## Al2O3 on GaN(0001), N atom (bonded to 3 Ga at 1.91 to 2.00 Å and 1 Al at 1.92 Å; 2.4 Å from the defect's centre; 0.7 Å into the GaN from the interface at the N face (000-1) of GaN) at interstitial H (charge -1; 2.2 Å into the GaN from the interface at the N face (000-1) of GaN) in a stack
r²SCAN ΔSCF on HSE06 geometries results
remark: atoms' shifts narrowly missed their lab check; one small model of the interface; the glass has partly ordered
core-level N 1s binding-energy shift (relative to the same atom without the defect): -0.84 eV

## wurtzite AlN, H on the N site (HN), charge state -1, 1 unpaired electron, off-site H resembling a vacancy-interstitial pair, free-carrier scattering neglected, directionally averaged
HSE06 (partly with r²SCAN force constants) + T-matrix and Boltzmann transport results
remark: the same calculation in r2SCAN missed its lab check on dopants that give free carriers; the defect's scattering is probably a little low; leaves out scattering by the defect's spin or reorientation; the change in the bonds probably reaches beyond the atoms calculated; from a small supercell, whose images affect the defect strongly; rough, as a distortion around the defect is nearly unstable
threshold defect concentration (lowering the lattice thermal conductivity at 300 K by 10%): 2.1e+18 cm⁻³
threshold defect concentration (lowering the lattice thermal conductivity at 300 K by 50%): 3.3e+19 cm⁻³

## bare Si(100) p(2×2) surface with tilted dimers, surface Si atom (bonded to 3 Si, and to Cl of the adsorbate; 0.4 Å below the adsorbate-free surface's top heavy atom; one of 3 alike) beside reacted GaCl3 (split into Ga (on Si) and 3 × Cl (on Si)), adsorbate coverage of 0.85 per nm²
HSE06 ΔSCF on r²SCAN+rVV10 geometries results
remark: its lab check passed, but had no case like this; other products may be lower
core-level Si 2p3/2 binding energy (from the vacuum level of the adsorbate-free surface, calibrated to one measured line): 105.21 eV
core-level Si 2p3/2 binding-energy shift (relative to the substrate's own line): 0.91 eV

## reaction Mo(CO)3(PH3)(g) → Mo(CO)3(g) + PH3(g)
ωB97M-V//ωB97X-D3(BJ) results
remark: not checked against measurements
bond dissociation energy at 0 K: 1.21 eV

## amorphous SiO2 with a surface OH density of 4.1 nm⁻², C atom (in a molecule with no bond to the surface; bonded to 3 H and N; one of 4 alike) of intact adsorbed SiMe2(NMe2)2, adsorbate coverage of 0.69 per nm²
HSE06 ΔSCF on r²SCAN+rVV10 geometries results
remark: not checked against measurements; one small patch, and a learned potential made the glass; the surface is metastable, as it has a lower form
core-level C 1s binding-energy shift (relative to C bonded to 3 H and N in gaseous SiMe2(NMe2)2): 0.36 eV

## a-InGaZnO4 (cooling rate 270 K/ps), O atom (bonded to 1 In, 1 Ga and 1 Zn; 2.71 Å from the defect) at an O vacancy holding two H (charge 0; as two H on metals; the missing O was bonded to 3 Zn; nearest metals Zn at 1.6 Å, Zn at 2.1 Å, Zn at 2.3 Å, Zn at 3.1 Å and In at 3.7 Å)
HSE06 on r²SCAN geometries results
remark: such values missed their lab check; a learned potential made the glass
quadrupole coupling C_Q of ¹⁷O: 3.84 MHz

## Ni at the fcc Rh Σ5 (210)[001] symmetric tilt GB, solute concentration at the boundary of 1 atom/0.81 nm²
GGA-PBEsol results
remark: only its sign in r2SCAN was checked against measurements
Rice-Wang change in the work of separation per solute atom (negative if embrittling) (solute at its most stable site on either fracture surface): -0.18 eV

## amorphous In-Ga-Zn-O (In:Ga:Zn = 1:1:2), O atom (bonded to 1 In, 1 Ga and 1 Zn; 3.13 Å from the defect) at an O vacancy (charge 0; the missing O was bonded to 1 Ga and 2 Zn; nearest metals Ga at 1.5 Å, Zn at 1.6 Å, Zn at 1.7 Å, Zn at 3.2 Å and Ga at 3.3 Å)
r²SCAN results
remark: such values missed their lab check; a learned potential made the glass
quadrupole coupling C_Q of ¹⁷O: 5.71 MHz
field-gradient asymmetry η: 0.19